DFT results

Q: What does HSE06 give for the (001) surface of Hf2Zr2C3 (P-1) (5.6 Å film) (remark: doubtful: it includes the strain energy of another functional's geometry)?
A: The surface energy is 2.2 J/m².